orthorhombic Pd2CoTi3Ge3 (Amm2, no. 38) was studied in DFT-PBEsol, where its heat of formation equals -0.7 eV/atom.
Ti2Ru (P-3m1) was studied in DFT (LDA) (remark: doubtful: it includes the strain energy of another functional's geometry), where its heat of formation equals -0.5 eV/atom.
In2GeCl6 (P-3m1) was studied in r²SCAN+rVV10, where its heat of formation equals -1.0 eV/atom.
Within DFT-r2SCAN, tetragonal RuFe2Cr (I4/mmm, no. 139) (remark: doubtful: it includes the strain energy of another functional's geometry) is found to have a heat of formation of 0.3 eV/atom.
orthorhombic PdK2H3Cl (Amm2, no. 38) was studied in DFT (LDA), where its heat of formation equals -0.7 eV/atom.
orthorhombic Ge3SiC (Ima2, no. 46) was studied in DFT-r2SCAN, where its heat of formation equals 0.5 eV/atom.
trigonal Sn2InCo9 (P-3m1, no. 164) was studied in DFT-HSE06 (remark: doubtful), where its heat of formation equals -0.1 eV/atom.
Within DFT (LDA), monoclinic InWOCl4 (C2/m, no. 12) is found to have a heat of formation of -1.6 eV/atom.